Simulation summary

r²SCAN+rVV10 run on hydroxylated monoclinic HfO2(-111), with 2.3 terminal OH and 2.3 bridging OH per nm², after adsorbing 6.1 HF per nm², 1.31 nm² cell (remark: a rebuilt layer, which a real surface needn't reach) finished: highest occupied state of the slab relative to the vacuum level = -7.19 eV, slab E_C relative to the vacuum level = -2.32 eV
r²SCAN+rVV10 run on Si(100)-(2×1):H with one H per dimer atom, etch step F2(g) → F (on a further Si and a further Si) + F (on a further Si), with the surface's Si-Si and Si-Si parted (the first reaction of F2 near the Si-O back bond of (*O)(*Si)(*SiH)SiH; O inserted in one of its back bonds), 1.18 nm² surface cell (remark: its k-points omit Γ, so the gap may be too wide) finished: energy of the highest occupied state of the initial slab, referenced to vacuum = -5.34 eV, vacuum-referenced lowest unoccupied eigenvalue of the slab prior to the step = -3.49 eV
r²SCAN+rVV10 run on α-cristobalite SiO2(101) with 4.9 F per nm², etch step (*O)2SiF2 + CHF3(g) → (*O)SiF3 + *OCHF2 (CHF3 breaking the Si-O back bond; once the site has reacted with 1 HF), 1.63 nm² cell finished: energy of the highest occupied state of the initial slab, referenced to vacuum = -9.26 eV, vacuum-referenced lowest unoccupied eigenvalue of the slab prior to the step = -2.27 eV, change in outward dipole moment per cell from the initial surface to the transition state = 0.29 e Å
r²SCAN+rVV10 run on NH2/NH-terminated β-Si3N4(0001) (6.0 NH2/nm², 6.0 NH/nm²), etch step (*N)2GeF2 + H2O(g) → (*N)GeF2(OH) + *NH (H2O breaking the Ge-N back bond; once the site has reacted with 1 HF; Ge in place of the reacting Si atom; the site also has a dative bond to *NH2), 1.50 nm² surface cell finished: energy of the highest occupied state of the initial slab, referenced to vacuum = -4.73 eV, vacuum-referenced lowest unoccupied eigenvalue of the slab prior to the step = -0.80 eV, change in outward dipole moment per cell from the initial surface to the transition state = -0.06 e Å